Relaxed structures from a DFT study of the reaction Ga(CH3)2* → GaCH3* + CH3* (decomposition of an adsorbed fragment; the group's CH3 moves to a surface Ge atom that is three or more bonds from its site, and its Ga atom bonds to a surface Ge atom that is two bonds from its site) at the two atoms of one dimer (Ge-Ga(CH3)2 and Ge-CH3) on otherwise clean Ge(001)-2×1

They can include metastable forms and reference structures, such as a clean host or a free molecule. Learned potentials proposed many of the starting structures, and made any amorphous part.

A slab (C3GaGe112H43), relaxed in r2SCAN+rVV10 with the first 64 atoms held:
159
Lattice="16.001 0 0 0 16.001 0 0 0 27.5" pbc="T T F"
H 2 0.829 6
H 6 0.829 6
H 10.001 0.829 6
H 14.001 0.829 6
H 2 3.171 6
H 6 3.171 6
H 10.001 3.171 6
H 14.001 3.171 6
H 2 4.829 6
H 6 4.829 6
H 10.001 4.829 6
H 14.001 4.829 6
H 2 7.171 6
H 6 7.171 6
H 10.001 7.171 6
H 14.001 7.171 6
H 2 8.83 6
H 6 8.83 6
H 10.001 8.83 6
H 14.001 8.83 6
H 2 11.172 6
H 6 11.172 6
H 10.001 11.172 6
H 14.001 11.172 6
H 2 12.83 6
H 6 12.83 6
H 10.001 12.83 6
H 14.001 12.83 6
H 2 15.172 6
H 6 15.172 6
H 10.001 15.172 6
H 14.001 15.172 6
Ge 2 2 7
Ge 6 2 7
Ge 10.001 2 7
Ge 14.001 2 7
Ge 2 6 7
Ge 6 6 7
Ge 10.001 6 7
Ge 14.001 6 7
Ge 2 10.001 7
Ge 6 10.001 7
Ge 10.001 10.001 7
Ge 14.001 10.001 7
Ge 2 14.001 7
Ge 6 14.001 7
Ge 10.001 14.001 7
Ge 14.001 14.001 7
Ge 0 2 8.414
Ge 4 2 8.414
Ge 8.001 2 8.414
Ge 12.001 2 8.414
Ge 0 6 8.414
Ge 4 6 8.414
Ge 8.001 6 8.414
Ge 12.001 6 8.414
Ge 0 10.001 8.414
Ge 4 10.001 8.414
Ge 8.001 10.001 8.414
Ge 12.001 10.001 8.414
Ge 0 14.001 8.414
Ge 4 14.001 8.414
Ge 8.001 14.001 8.414
Ge 12.001 14.001 8.414
Ge 4.029 0.003 9.836
Ge 7.948 0.002 9.833
Ge 11.999 0.005 9.831
Ge 15.94 0 9.821
Ge 4.058 3.993 9.816
Ge 7.983 3.996 9.816
Ge 12.06 3.991 9.812
Ge 15.988 3.998 9.824
Ge 4.018 8.006 9.819
Ge 7.958 8.003 9.82
Ge 12.034 8.01 9.806
Ge 15.95 8.003 9.818
Ge 4.065 11.999 9.83
Ge 7.98 12.001 9.826
Ge 12.03 11.995 9.836
Ge 15.978 12.001 9.831
Ge 2.032 3.999 11.143
Ge 10.03 3.975 11.124
Ge 1.977 8.003 11.143
Ge 10.005 8.033 11.121
Ge 2.028 12.003 11.146
Ge 1.97 15.998 11.141
Ge 9.967 0.014 11.183
Ge 9.997 11.983 11.178
Ge 13.966 0.001 11.319
Ge 6.019 3.981 11.313
Ge 14.023 3.997 11.317
Ge 5.979 8.016 11.31
Ge 13.986 8.009 11.314
Ge 6.032 12 11.346
Ge 14.007 11.995 11.329
Ge 5.99 0.006 11.357
Ge 10.1 6.006 12.408
Ge 1.99 1.997 12.529
Ge 2.019 6.001 12.532
Ge 1.995 10.001 12.535
Ge 1.997 14.002 12.538
Ge 9.952 14.002 12.534
Ge 9.932 2.022 12.574
Ge 9.967 9.977 12.561
Ge 5.996 6.001 12.721
Ge 6.02 2.012 12.831
Ge 13.997 1.999 12.783
Ge 14.028 6.002 12.759
Ge 6.011 9.988 12.811
Ge 13.988 9.998 12.795
Ge 6.019 14.002 12.814
Ge 14.002 14.003 12.781
Ge 8.172 6.009 13.844
Ge 11.917 6.017 14.028
Ge 0.078 1.861 14.129
Ge 3.904 2.121 14.119
Ge 11.89 2.053 14.104
Ge 3.939 5.864 14.122
Ge 0.097 6.126 14.116
Ge 0.08 9.863 14.13
Ge 11.87 9.985 14.088
Ge 3.911 10.126 14.126
Ge 3.916 13.868 14.129
Ge 11.893 13.963 14.086
Ge 0.082 14.124 14.133
Ge 8.114 14.077 14.148
Ge 8.094 1.972 14.232
Ge 8.097 9.95 14.171
Ge 0.982 3.993 14.901
Ge 3.023 7.99 14.91
Ge 0.979 11.992 14.919
Ge 3.01 15.994 14.918
Ge 10.899 0.007 14.978
Ge 11.199 4.072 15.317
Ge 11.265 7.966 15.34
Ge 11.194 11.979 15.342
Ge 8.7 4.129 15.394
Ge 8.766 7.866 15.406
Ge 8.692 12.015 15.379
Ge 3.368 3.99 15.725
Ge 0.63 7.989 15.737
Ge 3.371 11.996 15.738
Ge 0.617 15.995 15.746
Ge 8.534 15.997 15.75
H 11.789 4.07 16.74
Ga 7.781 6.009 16.738
H 11.769 12.012 16.772
H 5.406 6.85 17.012
H 13.101 7.954 17.107
C 12.012 7.932 17.16
C 8.069 12.011 17.245
H 6.978 12.018 17.263
C 6.018 6.156 17.593
H 5.512 5.195 17.664
H 11.693 7.022 17.67
H 11.661 8.8 17.718
H 8.432 11.115 17.749
H 8.443 12.896 17.758
H 6.152 6.573 18.593

A slab (C3GaGe112H41), relaxed in r2SCAN+rVV10 with the first 64 atoms held:
157
Lattice="16.001 0 0 0 16.001 0 0 0 27.5" pbc="T T F"
H 2 0.829 6
H 6 0.829 6
H 10.001 0.829 6
H 14.001 0.829 6
H 2 3.171 6
H 6 3.171 6
H 10.001 3.171 6
H 14.001 3.171 6
H 2 4.829 6
H 6 4.829 6
H 10.001 4.829 6
H 14.001 4.829 6
H 2 7.171 6
H 6 7.171 6
H 10.001 7.171 6
H 14.001 7.171 6
H 2 8.83 6
H 6 8.83 6
H 10.001 8.83 6
H 14.001 8.83 6
H 2 11.172 6
H 6 11.172 6
H 10.001 11.172 6
H 14.001 11.172 6
H 2 12.83 6
H 6 12.83 6
H 10.001 12.83 6
H 14.001 12.83 6
H 2 15.172 6
H 6 15.172 6
H 10.001 15.172 6
H 14.001 15.172 6
Ge 2 2 7
Ge 6 2 7
Ge 10.001 2 7
Ge 14.001 2 7
Ge 2 6 7
Ge 6 6 7
Ge 10.001 6 7
Ge 14.001 6 7
Ge 2 10.001 7
Ge 6 10.001 7
Ge 10.001 10.001 7
Ge 14.001 10.001 7
Ge 2 14.001 7
Ge 6 14.001 7
Ge 10.001 14.001 7
Ge 14.001 14.001 7
Ge 0 2 8.414
Ge 4 2 8.414
Ge 8.001 2 8.414
Ge 12.001 2 8.414
Ge 0 6 8.414
Ge 4 6 8.414
Ge 8.001 6 8.414
Ge 12.001 6 8.414
Ge 0 10.001 8.414
Ge 4 10.001 8.414
Ge 8.001 10.001 8.414
Ge 12.001 10.001 8.414
Ge 0 14.001 8.414
Ge 4 14.001 8.414
Ge 8.001 14.001 8.414
Ge 12.001 14.001 8.414
Ge 4.028 0.003 9.834
Ge 7.95 0.002 9.833
Ge 11.995 0.005 9.834
Ge 15.94 0 9.82
Ge 4.058 3.993 9.816
Ge 7.983 3.996 9.818
Ge 12.06 3.99 9.813
Ge 15.988 3.998 9.823
Ge 4.017 8.006 9.816
Ge 7.959 8.004 9.822
Ge 12.032 8.011 9.808
Ge 15.951 8.002 9.817
Ge 4.066 11.999 9.83
Ge 7.981 12.001 9.828
Ge 12.031 11.995 9.837
Ge 15.978 12.001 9.829
Ge 1.971 -0.001 11.139
Ge 2.032 4 11.142
Ge 10.031 3.971 11.127
Ge 1.977 8.002 11.142
Ge 10.007 8.036 11.13
Ge 2.029 12.004 11.144
Ge 9.966 0.017 11.192
Ge 10 11.988 11.182
Ge 13.967 -0.001 11.316
Ge 6.018 3.979 11.315
Ge 14.024 3.996 11.316
Ge 5.975 8.016 11.305
Ge 13.987 8.008 11.311
Ge 6.032 12 11.348
Ge 14.009 11.995 11.328
Ge 5.988 0.006 11.353
Ge 10.094 5.999 12.411
Ge 1.989 1.998 12.528
Ge 2.017 6.001 12.531
Ge 1.995 10.002 12.532
Ge 1.997 14.004 12.535
Ge 9.944 13.999 12.548
Ge 9.921 2.03 12.59
Ge 9.96 9.99 12.572
Ge 5.99 6.004 12.717
Ge 6.017 2.009 12.832
Ge 14.001 1.997 12.78
Ge 14.03 6.001 12.756
Ge 6.008 9.984 12.809
Ge 13.991 9.997 12.792
Ge 6.016 14.005 12.813
Ge 14.004 14.002 12.779
Ge 8.162 6.014 13.844
Ge 11.926 6.006 14.032
Ge 0.078 1.859 14.128
Ge 3.902 2.12 14.118
Ge 11.903 2.057 14.11
Ge 3.937 5.862 14.12
Ge 0.097 6.124 14.114
Ge 0.081 9.86 14.127
Ge 11.882 9.991 14.095
Ge 3.91 10.123 14.124
Ge 3.915 13.867 14.128
Ge 11.905 13.942 14.098
Ge 0.082 14.124 14.129
Ge 8.081 1.964 14.243
Ge 8.086 9.947 14.178
Ge 8.101 14.085 14.155
Ge 0.978 3.991 14.904
Ge 3.021 7.988 14.908
Ge 0.978 11.991 14.914
Ge 3.007 15.992 14.916
Ge 10.916 -0.001 14.958
Ge 11.203 4.065 15.343
Ge 11.267 7.963 15.329
Ge 8.687 4.129 15.392
Ge 8.767 7.865 15.408
Ge 8.669 12.017 15.382
Ge 11.195 11.974 15.381
Ge 3.366 3.989 15.724
Ge 0.628 7.987 15.735
Ge 3.369 11.995 15.735
Ge 0.614 15.993 15.744
Ge 8.549 15.995 15.756
Ga 7.769 6.011 16.735
H 5.392 6.851 17.023
C 12.012 7.923 17.149
H 13.101 7.944 17.096
H 6.917 12.025 17.227
C 8.008 12.012 17.234
C 6.012 6.16 17.6
H 5.511 5.195 17.673
H 11.693 7.011 17.654
H 11.662 8.79 17.709
H 8.354 11.114 17.745
H 8.375 12.895 17.757
H 6.15 6.576 18.6
